1. In2PAs (P-4m2), +3% uniaxial strain along [001]: PET-OMAD-S (machine-learned potential) minimum optical phonon frequency ω$_{min}$ at the Γ point (imaginary modes negative) 61.01 cm^-1
2. NiSi$_{2}$ (#225), -2.4% [001] uniaxial strain: GFN1-xTB (tight binding) minimum optical phonon frequency ω$_{min}$ at the Γ point (imaginary modes negative) 166.2 cm^-1
3. Mo$_{2}$W (#69), (001)-plane biaxial strain: -1.5%: PBE minimum optical phonon frequency ω$_{min}$ at the Γ point (imaginary modes negative) 125.8 cm^-1
4. BiK$_{2}$O$_{6}$Ta (#123): MACE-MPA-0 (machine-learned potential) minimum optical phonon frequency ω$_{min}$ at the Γ point (imaginary modes negative) -154.1 cm^-1
5. MoSi$_{6}$W$_{2}$ (#21), (001) biaxial strain, ε$_{∥}$ = +3%, ε$_{⊥}$ = 0: PBEsol minimum optical phonon frequency ω$_{min}$ at the Γ point (imaginary modes negative) 142.2 cm^-1
6. Zn2SeTe (P3m1): PBE+D3(BJ) minimum optical phonon frequency ω$_{min}$ at the Γ point (imaginary modes negative) 41.78 cm^-1
7. pyrite-type RuTe$_{2}$: AM05 minimum optical phonon frequency ω$_{min}$ at the Γ point (imaginary modes negative) 100.1 cm^-1
8. wurtzite CSi, (11$\bar{2}$0)-plane biaxial strain: +2%: LDA minimum optical phonon frequency ω$_{min}$ at the Γ point (imaginary modes negative) 263.4 cm^-1
9. ordered In$_{0.5}$Ga$_{0.5}$N (#115): LDA minimum optical phonon frequency ω$_{min}$ at the Γ point (imaginary modes negative) 146.4 cm^-1
10. WAl3 (I4/mmm): PBEsol minimum optical phonon frequency ω$_{min}$ at the Γ point (imaginary modes negative) 187.4 cm^-1
11. ThCr2Si2-type Ir$_{2}$Si$_{2}$Y, at 3 GPa: SevenNet-0 (machine-learned potential) minimum optical phonon frequency ω$_{min}$ at the Γ point (imaginary modes negative) 98.78 cm^-1
12. P$_{2}$Sb$_{2}$Zn$_{4}$Zr (#123): MACE-MPA-0 (machine-learned potential) minimum optical phonon frequency ω$_{min}$ at the Γ point (imaginary modes negative) 35.50 cm^-1